Calculated properties

formula; space group; system; method; remark; result
AgAuCuSn; P3m1; -; AM05; -; electronic density of states near the Fermi level (within about 0.2 eV) 0.342 states/eV per atom
AuMn2TiO4; Pmmm, No. 47; -; DFT (PBE); -; "electronic density of states near the Fermi level (within about 0.2 eV) 0.206 states/eV per atom; spin polarization ratio near the Fermi energy -67.36 %; largest on-site spin moment 4.177 μB"
In2Al2NAs3; Pm, No. 6; -2.4% strain applied along the [100] axis; DFT (LDA); -; "electronic density of states near the Fermi level (within about 0.2 eV) 0.082 states/eV per atom; elastic strain energy 2.136 meV/atom; uniaxial stress (tension positive) -1.293 GPa"
Sr2HfMnO6; P4/mmm, No. 123; -3% strain applied along the [001] axis; TPSS; "not the ground state; doubtful"; "electronic density of states near the Fermi level (within about 0.2 eV) 0.145 states/eV per atom; spin polarization ratio near the Fermi energy 70.33 %"
hafnium disilicide; Fddd, No. 70; -; DFT (r2SCAN); -; electronic density of states near the Fermi level (within about 0.2 eV) 0.279 states/eV per atom
beta-Pd3Mg; -; -; DFT (LDA); -; "electronic density of states near the Fermi level (within about 0.2 eV) 0.877 states/eV per atom; mean carrier speed at the Fermi energy 3.415 10⁵ m/s"
Bi2RuFeO6; R3, No. 146; biaxial ε∥ = -3.6%, (0001) plane; WC; -; "electronic density of states near the Fermi level (within about 0.2 eV) 0.580 states/eV per atom; spin polarization ratio near the Fermi energy 48.57 %; largest on-site spin moment 3.645 μB"
MoGeSi; I4mm, No. 107; +4.5% strain along the [110] axis, no transverse cell relaxation; DFT (PBEsol); doubtful; electronic density of states near the Fermi level (within about 0.2 eV) 0.140 states/eV per atom
MnFeCo3Ni3; R-3m, No. 166; biaxial ε∥ = -0.75%, (0001) plane; DFT (PBEsol); -; "electronic density of states near the Fermi level (within about 0.2 eV) 1.167 states/eV per atom; spin polarization ratio near the Fermi energy -9.83 %; largest on-site spin moment 2.692 μB; elastic strain energy 2.169 meV/atom; direction-averaged in-plane stress σip (positive for tension) -3.869 GPa"
vanadium(IV) oxide(R); -; -; DFT (r2SCAN); -; "electronic density of states near the Fermi level (within about 0.2 eV) 0.454 states/eV per atom; spin polarization ratio near the Fermi energy 100 %; largest on-site spin moment 0.888 μB"
Ru2Rh; Cmcm, No. 63; -; rSCAN; -; electronic density of states near the Fermi level (within about 0.2 eV) 0.824 states/eV per atom
Ge2Sc2Te5; R3m, No. 160; under an applied pressure of 0.5 GPa; rev-vdW-DF2; -; electronic density of states near the Fermi level (within about 0.2 eV) 0.210 states/eV per atom
TiMoGeSi3; Amm2, No. 38; -; DFT (PBEsol); -; electronic density of states near the Fermi level (within about 0.2 eV) 0.419 states/eV per atom
hcp Hf; P63/mmc; -; DFT (r2SCAN); -; electronic density of states near the Fermi level (within about 0.2 eV) 0.676 states/eV per atom
NbO; Pm-3m; -2% biaxial strain in the (001) plane; DFT (PBEsol); -; "electronic density of states near the Fermi level (within about 0.2 eV) 0.370 states/eV per atom; elastic strain energy 20.90 meV/atom; direction-averaged in-plane stress σip (positive for tension) -14.48 GPa"
HfTlAlBi2; P-4m2, No. 115; biaxial ε∥ = -2.4%, (100) plane; DFT (PBE); -; "electronic density of states near the Fermi level (within about 0.2 eV) 0.725 states/eV per atom; elastic strain energy 6.161 meV/atom; direction-averaged in-plane stress σip (positive for tension) -1.317 GPa"